DFT results

According to hybrid DFT (HSE06), the Y_Zr–Nb_Zr center in monoclinic ZrO2 (P21/c, No. 14) (charge +1, spin 1/2, about C1 symmetry, nucleus: Zr with 7 O at 2.03 to 2.34 Å, 2.17 Å from the atom with the most spin) (remark: the isotropic part is numerically unsure by about 3 MHz; the isotropic part lacks core polarization) has an A(⁹¹Zr) principal value (smallest in magnitude) of 9.65 MHz, a zirconium-91 principal hyperfine coupling (intermediate in magnitude) of 10.5 MHz and a zirconium-91 principal hyperfine coupling (largest in magnitude) of 11.9 MHz.